Calculated properties

When interstitial hydrogen near the interface between nitrided SiO$_{2}$ and 4H-SiC(11-20) (within amorphous SiO$_{2}$, 1.4 Å off interface 1, attached to 1 N in charge state q = +1, to 1 Si in charge state q = -1) is calculated with TASK (remark: one site in one model; its depth differs with its charge; the same calculation in HSE06 missed its lab check), the E(+1/-1) − E$_{V}$ in terms of the 4H-SiC valence band edge is 2.30 eV.